LDA gives Ge2In2O5 (P-3m1) (on the lattice of Ge2Ga2O5) a calculated electronic band gap of 0.7 eV.

GGA-PBEsol gives HfVCSi (R3m) an average electron speed at the Fermi level of 2.870 10⁵ m/s, a spin polarization ratio near the Fermi energy of 0.09 % and a maximum site-projected spin moment of 0.333 Bohr magnetons.

r²SCAN predicts that PbHfO3 (P4mm) (remark: doubtful: it includes the strain energy of another functional's geometry) has an E_form of -2.7 eV per atom.

AM05 gives lead zirconate (PbZrO3) (P4mm) a calculated minimum direct energy gap of 2.664 eV.

PBE+D3 predicts that Al2NP (R3m) has an E_form of -0.8 eV per atom.

r²SCAN predicts that RuIr (P4/mmm) has an E_form of 0.0 eV per atom.

PBE+U predicts that Zn4CoGaO7 (P6_3/mmc) has a maximum site-projected spin moment of 3.090 Bohr magnetons.

LDA gives fcc tin (remark: doubtful) an average electron speed at the Fermi level of 14.97 10⁵ m/s.

PBE+D3(BJ) predicts that Nb2WMoS8 (P3m1) has a volume per atom of 18 Å³ per atom.

LDA gives Sc3YIn2Al3N9 (P31m) a calculated electronic band gap of 1.5 eV.

PBE+D3(BJ) gives CdSnO2 (P4mm) a D_calc of 6.398 g/cc, a nearest-neighbor distance averaged over all atoms of 2.220 Å, a length of lattice vector a of 3.972 Å, a unit-cell parameter c of 4.327 Å and an avg. NN distance at the Cd site (4 neighbors) of 2.230 Å.

MACE-MPA-0 (machine-learned potential) gives Ti2NbTa2C5 (R3m) (-2% uniaxial strain along [0001]) a strain energy of 6.300 meV per atom and a uniaxial normal stress (compression negative) of -9.303 GPa.